Calculated properties

| Crystal | Symmetry | Theory | Formation energy per atom [eV/atom] |
|---|---|---|---|
| Pd8Ge | I4/mmm | DFT-LDA | -0.19 |